DFT results

the Si₂N dangling-bond center near the Si(001)–Si3N4 interface after H addition (0.7 Å into the Si from interface 1) was studied in hybrid DFT (HSE06) (remark: one site in one model; a lower structure may be missing; includes a wider rearrangement of the stack; this method missed its lab check), where its binding energy (positive if bound) relative to interstitial H 4.3 Å into the amorphous Si3N4 (Fermi level at the VBM of Si) equals 1.43 eV.